First-principles data

rev-vdW-DF2 run on adsorbed NH₂ on Ir(100) finished: shortest N–Ir bond length between adsorbate and surface = 2.08 Å, nitrogen–hydrogen bond length in the adsorbate = 1.02 Å